Formula; Symmetry; System; Method; Remark; Result
a regular Al-O bond near the interface of amorphous Al2O3 on amorphous SiO2; -; 0.1 Å into the amorphous Al2O3 from interface 2, total charge 0, reaction: Al-O + H2 → Al-H + H-O; r2SCAN+rVV10 + transition-state theory with a kT/h prefactor; "one path at one site in one model; the bonds that change differ from those named; more than one step, with one saddle converged; not checked against measurements"; "decadic logarithm of the forward rate constant in 1/s, corrected for zero-point energy, at 125 °C -13.3; decadic logarithm of the forward rate constant in 1/s, corrected for zero-point energy, at 400 °C -2.3; common logarithm of the zero-point-corrected back-reaction rate in s⁻¹ at 125 °C -0.4; common logarithm of the zero-point-corrected back-reaction rate in s⁻¹ at 400 °C 5.2"
VN; P-6m2; vacancy-assisted Ga migration, at a N lattice site with a paired N vacancy, rich limits bounded by the pure elements or by spontaneously forming vacancies, no competing compounds included; r2SCAN; "this method missed its lab check; a structure wasn't relaxed in its final electronic state; an upper bound; diffusion in real samples may be far faster"; "Ea for diffusion, equilibrium cv, V-rich 3.98 eV; Ea for diffusion, equilibrium cv, N-rich 6.69 eV"